First-principles data

[DFT-r2SCAN] La2ScSi2 (P4/mbm): wavelength (dip in reflectance) = 740 nm, reflectance (dip in reflectance) = 47 %
[DFT-r2SCAN] Sc₂NbRu₅B₂ (P4/mbm): wavelength (dip in reflectance) = 740 nm, reflectance (dip in reflectance) = 43 %
[DFT-r2SCAN] NbRhPdPt (I4̄m2): wavelength (dip in reflectance) = 660 nm, reflectance (dip in reflectance) = 53 %
[DFT-r2SCAN] La₄Zn₂GaAl (R3̄m): wavelength (dip in reflectance) = 600 nm, reflectance (dip in reflectance) = 58 %